First-principles data

harmonic transition-state theory on r²SCAN+rVV10//rev-vdW-DF2 run on dissociation of adsorbed CH3CH2I into adsorbed CH2CH2I and H on Mo(110) at an EtCp precoverage of 2.3 nm⁻², 1.75 nm² cell (remark: the same calculation in rev-vdW-DF2 missed its lab check on clean surfaces' barriers; the path may rise further; any barrier to entering the layer is left out; only an estimate, as no saddle converged; may be too fast, as any rise to the separated fragments isn't counted; a reactant or product has no intact minimum; further bonds break past the saddle) finished: log10 of the reactive uptake coefficient at 300 °C, excluding site blocking by the layer = -0.1
harmonic transition-state theory on optB88-vdW//rev-vdW-DF2 run on reaction Ru(cymene)(tmm)* → Ru(cyclo[C(C(CH3)2)CHCHC(CH3)CHCH])(tmm)* + H* on Ru(0001) precovered with 7.5 NH per nm², 1.59 nm² cell, cymene: p-cymene, tmm: trimethylenemethane (remark: the same calculation in rev-vdW-DF2 missed its lab check on clean surfaces' barriers; the layer has a lower arrangement that the search missed; any barrier to entering the layer is left out; may be too fast, as any rise to the separated fragments isn't counted) finished: log10 of the reactive uptake coefficient at 300 °C, excluding site blocking by the layer = -5.3